r2SCAN gives rhombohedral SnIn₂MgO₆ in R3, #146 a powder d_eff of 1.25 pm/V, a largest nonlinear optical coefficient d with fundamental and second harmonic polarised in the same direction of 1.88 pm/V and a Miller's delta of 0.046 pm/V. r2SCAN gives monoclinic AlAgP₂Se₆ in C2, #5 a powder d_eff of 52.8 pm/V, a largest nonlinear optical coefficient d with fundamental and second harmonic polarised in the same direction of 77.7 pm/V and a Miller's delta of 0.174 pm/V. r2SCAN gives trigonal Li₂SiF₆ in P321, #150 a powder d_eff of 0.00 pm/V, a largest nonlinear optical coefficient d with fundamental and second harmonic polarised in the same direction of 0.01 pm/V and a Miller's delta of 0.005 pm/V. r2SCAN predicts that orthorhombic Bi₆Ca₄O₁₃ in Amm2, #38 has a powder d_eff of 2.89 pm/V, a largest nonlinear optical coefficient d with fundamental and second harmonic polarised in the same direction of 5.18 pm/V and a Miller's delta of 0.046 pm/V.